Calculations on an In atom (bonded to 5 O; 3.74 Å from the defect) at an O vacancy (charge +2; the missing O was bonded to 1 In, 1 Ga and 2 Zn; nearest metals Ga at 1.9 Å, In at 2.1 Å, Zn at 2.5 Å, Zn at 2.5 Å and In at 3.7 Å) in amorphous InGaZnO4 (cooled at 3 K/ps) with r2SCAN (remark: such values missed their lab check, which had only other elements; a learned potential made the glass) yield a nuclear quadrupole interaction constant C_Q(¹¹⁵In) of -121 MHz and an electric-field-gradient (EFG) asymmetry η of 0.32. With r2SCAN, we obtain for an In atom (bonded to 6 O; 3.09 Å from the defect) at interstitial H (charge -1; as H on metal; nearest metals In at 1.8 Å, In at 2.7 Å, In at 2.7 Å, In at 3.1 Å and In at 3.1 Å) in amorphous In-Ga-Zn-O (In:Ga:Zn = 10:1:1) (remark: such values missed their lab check, which had only other elements; a learned potential made the glass; usually not the lowest form at this charge) a nuclear quadrupole interaction constant C_Q(¹¹⁵In) of -225 MHz and an electric-field-gradient (EFG) asymmetry η of 0.83.